With r2SCAN+U, we obtain for AgCl$_{6}$Pu in R$\bar{3}$, No. 148 an energy above hull of 65 meV/atom and a density of 4.27 g/cm³.
Calculations on CrLi$_{2}$O$_{4}$V in C2/m, No. 12 with r2SCAN+U yield a mean electron effective mass of 3.50 electron masses.